Computed values

TPSS predicts that Ga substituting for Hg in NiHgF6 (space group R-3) (1 in 4) (remark: doubtful: it includes the strain energy of another functional's geometry) has a substitution energy of -4.27 eV.

r²SCAN predicts that Ga(Si) (site 2 of 2) in GeSi2N4 (space group P2_1/m, No. 11) (12.5% Ga-doped) has a computed width of the largest electronic gap close to E_F of 3.710 eV and a computed HOMO-LUMO gap of 0.000 eV.

SevenNet-0 (machine-learned potential) gives La2PtSi2 (space group C2/m) a bulk modulus K of 76 GPa.

GGA-PBEsol gives Ge(Al) (site 2 of 2) in In4GaAl3P8 (space group Cm, No. 8) (1 out of 6) a substitution energy of 1.86 eV.

r²SCAN predicts that RhCo3 (space group R-3m, No. 166) has an electronic DOS in a window of about ±0.4 eV centered on the Fermi energy of 0.886 states/eV per atom, a spin polarization ratio near the Fermi energy of -62.49 % and a largest local magnetic moment (spin contribution) of 2.118 μ_B.

GGA-PBEsol gives the (10-10) facet of Ni3Au2CuSn6 (space group P-3m1, No. 164) (film 10.6 angstroms in thickness) a surface formation energy of 1.06 J m⁻².

r²SCAN predicts that the (100) facet of HfZrSn (space group P4/nmm, No. 129) (film 4.1 angstroms in thickness) has a surface formation energy of 1.73 J m⁻².

r²SCAN gives Ta2Ti3Ru7 (space group P3m1, No. 156) a ΔE_f of -0.26 eV/atom.

r²SCAN+D3(BJ) gives SnGeS2SeTe (space group P1) an atomic volume of 25.0 Å³/atom.

PBEsol+D3(BJ) predicts that Rb(Cs) (9-fold site) in Cs3HSe2O8 (space group C2/m, No. 12) (1 out of 6) (remark: doubtful: the cells may differ in a second way, such as a distortion that only some of them made, so their differences needn't come from the stated change) has a computed width of the largest electronic gap close to E_F of 3.664 eV and a computed HOMO-LUMO gap of 3.664 eV.

MACE-MPA-0 (machine-learned potential) gives Ni(Zn) (site 3 of 3) in Ca2Zn4AlGe3 (space group P-4m2, No. 115) (1 out of 16) a substitution energy of -0.81 eV.

GGA-PBEsol gives YSi3 (space group I4/mmm, No. 139) an electronic DOS in a window of about ±0.4 eV centered on the Fermi energy of 0.384 states/eV per atom.